{"compound": "AuHgRbS2", "space_group": "Cmme", "method": "MACE-MPA-0 (machine-learned potential)", "volume [Å³ per atom]": 30.3}
{"compound": "LuYO3", "space_group": "Pnma", "system": "(001) plane strained biaxially by +3%", "method": "PET-OMAD-S+D3(BJ) (machine-learned potential)", "volume [Å³ per atom]": 13.5}
{"compound": "AlNb", "space_group": "Cmmm", "method": "DFT-r2SCAN", "volume [Å³ per atom]": 16.6}
{"compound": "PtPd2Sc3", "space_group": "P4/mmm", "method": "MACE-MPA-0 (machine-learned potential)", "volume [Å³ per atom]": 18.1}